Formula & Symmetry & System & Method & E_surf [J/m2] \\
\hline
IrBe & Cmcm & (021) surface & PBE & 2.31 \\
inverse perovskite La3InN & - & (111)-oriented surface & r²SCAN+rVV10 & 1.23 \\